Simulation summary

ordered Ga0.8Al0.2P0.6As0.4 (R3m), under biaxial strain of -3% in the (10-10) plane; MACE-MPA-0+D3(BJ) (machine-learned potential); energy relative to the unstrained cell 18.67 meV/atom; mean in-plane stress, positive in tension -4.753 GPa
Mg2 N2 Zn1 (I4/mmm), -3.6% biaxial strain parallel to (100), zero out-of-plane strain; SevenNet-l3i5+D3(BJ) (machine-learned potential); energy relative to the unstrained cell 34.05 meV/atom; mean in-plane stress, positive in tension -13.94 GPa
ordered In0.5Ga0.25Al0.25P (Pm), uniaxially strained by -3% along [010], zero transverse strain; GFN1-xTB (tight binding); energy relative to the unstrained cell 8.114 meV/atom; uniaxial stress, positive in tension -3.725 GPa
3R-MoS2, [1-100], [0001] shear strain component = +1.2%; LDA; energy relative to the unstrained cell 0.190 meV/atom; shear stress 0.288 GPa